DFT results

r²SCAN predicts that Au₄BaIn₄ (space group P4₂/nmc) has an Au quadrupolar coupling magnitude of 157 MHz and a highest zero-field quadrupole resonance frequency of the Au nuclei of 79.3 MHz.
r2SCAN + SOC gives Fe₂Ge₃Mn (space group Cmmm) an anisotropy constant K of 0.44 MJ/m³ and a magnetocrystalline anisotropy (MCA) of 0.082 meV per magnetic atom.